Computed values

- Au3Zr2 [P4/nmm]: DFT (r2SCAN) (remark: metallic, and in good metals electrons carry most of the heat) bulk over shear modulus 2.76, longitudinal sound speed 4.09 km/s, transverse sound speed 2.02 km/s, mean sound speed 2.27 km/s, Debye temperature 253 K, minimum lattice thermal conductivity 0.63 W/(m K)
- GaLaN [Cmcm]: DFT (r2SCAN) (remark: metallic, and in good metals electrons carry most of the heat) bulk over shear modulus 1.89, longitudinal sound speed 5.04 km/s, transverse sound speed 2.81 km/s, mean sound speed 3.13 km/s, Debye temperature 354 K, minimum lattice thermal conductivity 0.86 W/(m K)
- Co2Ni2Cu [P-3m1]: DFT (r2SCAN) (remark: metallic, and in good metals electrons carry most of the heat) bulk over shear modulus 2.17, longitudinal sound speed 6.02 km/s, transverse sound speed 3.22 km/s, mean sound speed 3.59 km/s, Debye temperature 484 K, minimum lattice thermal conductivity 1.4 W/(m K)
- InPd4Ti5 [Pmmm]: DFT (r2SCAN) (remark: metallic, and in good metals electrons carry most of the heat) bulk over shear modulus 2.65, longitudinal sound speed 5.23 km/s, transverse sound speed 2.62 km/s, mean sound speed 2.94 km/s, Debye temperature 346 K, minimum lattice thermal conductivity 0.91 W/(m K)
- CuErS2 [Pnma]: DFT (r2SCAN) bulk over shear modulus 2.30, longitudinal sound speed 4.58 km/s, transverse sound speed 2.40 km/s, mean sound speed 2.69 km/s, Debye temperature 294 K, minimum lattice thermal conductivity 0.70 W/(m K)
- Au2AgF8 [P2_1/c]: DFT (r2SCAN) bulk over shear modulus 2.07, longitudinal sound speed 2.38 km/s, transverse sound speed 1.29 km/s, mean sound speed 1.44 km/s, Debye temperature 176 K, minimum lattice thermal conductivity 0.47 W/(m K)
- NiTa4Si [I422]: DFT (r2SCAN) (remark: metallic, and in good metals electrons carry most of the heat) bulk over shear modulus 1.75, longitudinal sound speed 5.36 km/s, transverse sound speed 3.05 km/s, mean sound speed 3.40 km/s, Debye temperature 403 K, minimum lattice thermal conductivity 1.0 W/(m K)
- Zr2GaGe [P21/m]: DFT (r2SCAN) (remark: metallic, and in good metals electrons carry most of the heat) bulk over shear modulus 1.58, longitudinal sound speed 5.78 km/s, transverse sound speed 3.39 km/s, mean sound speed 3.76 km/s, Debye temperature 420 K, minimum lattice thermal conductivity 0.98 W/(m K)
- NbGaSrO5 [C2/c]: DFT (r2SCAN) bulk over shear modulus 2.35, longitudinal sound speed 6.00 km/s, transverse sound speed 3.13 km/s, mean sound speed 3.50 km/s, Debye temperature 436 K, minimum lattice thermal conductivity 1.2 W/(m K)
- Pt3Co [I4/mmm]: DFT (r2SCAN) (remark: metallic, and in good metals electrons carry most of the heat) bulk over shear modulus 2.62, longitudinal sound speed 4.45 km/s, transverse sound speed 2.24 km/s, mean sound speed 2.51 km/s, Debye temperature 307 K, minimum lattice thermal conductivity 0.84 W/(m K)
- LaRh5As2 [Immm]: DFT (r2SCAN) (remark: metallic, and in good metals electrons carry most of the heat) bulk over shear modulus 2.39, longitudinal sound speed 5.26 km/s, transverse sound speed 2.73 km/s, mean sound speed 3.05 km/s, Debye temperature 355 K, minimum lattice thermal conductivity 0.91 W/(m K)
- InBa4O2 [Ima2]: r²SCAN+rVV10 (remark: metallic, and in good metals electrons carry most of the heat) bulk over shear modulus 2.76, longitudinal sound speed 2.76 km/s, transverse sound speed 1.36 km/s, mean sound speed 1.53 km/s, Debye temperature 145 K, minimum lattice thermal conductivity 0.31 W/(m K)
- SnGeTe2 [R-3m]: r²SCAN+rVV10 bulk over shear modulus 1.30, longitudinal sound speed 3.98 km/s, transverse sound speed 2.45 km/s, mean sound speed 2.71 km/s, Debye temperature 263 K, minimum lattice thermal conductivity 0.52 W/(m K)
- Bi2PtPd3 [Immm]: DFT (r2SCAN) (remark: metallic, and in good metals electrons carry most of the heat) bulk over shear modulus 5.59, longitudinal sound speed 3.35 km/s, transverse sound speed 1.27 km/s, mean sound speed 1.44 km/s, Debye temperature 160 K, minimum lattice thermal conductivity 0.46 W/(m K)
- Au8Cu4Y [I4/mmm]: DFT (r2SCAN) (remark: metallic, and in good metals electrons carry most of the heat) bulk over shear modulus 4.33, longitudinal sound speed 3.47 km/s, transverse sound speed 1.46 km/s, mean sound speed 1.65 km/s, Debye temperature 192 K, minimum lattice thermal conductivity 0.55 W/(m K)
- Pd5Ge [C2/m]: DFT (r2SCAN) (remark: metallic, and in good metals electrons carry most of the heat) bulk over shear modulus 3.66, longitudinal sound speed 4.56 km/s, transverse sound speed 2.04 km/s, mean sound speed 2.30 km/s, Debye temperature 278 K, minimum lattice thermal conductivity 0.79 W/(m K)
- Pd3Ba2P3 [Immm]: DFT (r2SCAN) (remark: metallic, and in good metals electrons carry most of the heat) bulk over shear modulus 2.19, longitudinal sound speed 4.54 km/s, transverse sound speed 2.42 km/s, mean sound speed 2.70 km/s, Debye temperature 293 K, minimum lattice thermal conductivity 0.69 W/(m K)
- L10 CrPt [P4/mmm]: DFT (r2SCAN) (remark: metallic, and in good metals electrons carry most of the heat) bulk over shear modulus 1.52, longitudinal sound speed 5.07 km/s, transverse sound speed 3.00 km/s, mean sound speed 3.33 km/s, Debye temperature 408 K, minimum lattice thermal conductivity 1.0 W/(m K)
- Y2Cu4AlGe3 [P-4m2]: DFT (r2SCAN) (remark: metallic, and in good metals electrons carry most of the heat) bulk over shear modulus 1.93, longitudinal sound speed 5.26 km/s, transverse sound speed 2.91 km/s, mean sound speed 3.25 km/s, Debye temperature 379 K, minimum lattice thermal conductivity 0.95 W/(m K)
- LaSiB [P-6m2]: DFT (r2SCAN) (remark: metallic, and in good metals electrons carry most of the heat) bulk over shear modulus 1.15, longitudinal sound speed 6.64 km/s, transverse sound speed 4.21 km/s, mean sound speed 4.64 km/s, Debye temperature 532 K, minimum lattice thermal conductivity 1.2 W/(m K)
- Mo3V2TiB4 [Amm2]: DFT (r2SCAN) (remark: metallic, and in good metals electrons carry most of the heat) bulk over shear modulus 1.37, longitudinal sound speed 8.72 km/s, transverse sound speed 5.30 km/s, mean sound speed 5.86 km/s, Debye temperature 789 K, minimum lattice thermal conductivity 2.2 W/(m K)
- La6Pd13Cd4 [Im-3m]: DFT (r2SCAN) (remark: metallic, and in good metals electrons carry most of the heat) bulk over shear modulus 2.83, longitudinal sound speed 3.97 km/s, transverse sound speed 1.95 km/s, mean sound speed 2.18 km/s, Debye temperature 236 K, minimum lattice thermal conductivity 0.57 W/(m K)
- Ba2Fe4CP3 [Amm2]: DFT (r2SCAN) (remark: metallic, and in good metals electrons carry most of the heat) bulk over shear modulus 1.40, longitudinal sound speed 4.88 km/s, transverse sound speed 2.95 km/s, mean sound speed 3.26 km/s, Debye temperature 372 K, minimum lattice thermal conductivity 0.88 W/(m K)
- SeS2 (selenium disulphide) [P1]: r²SCAN+rVV10 bulk over shear modulus 1.67, longitudinal sound speed 2.54 km/s, transverse sound speed 1.47 km/s, mean sound speed 1.63 km/s, Debye temperature 161 K, minimum lattice thermal conductivity 0.34 W/(m K)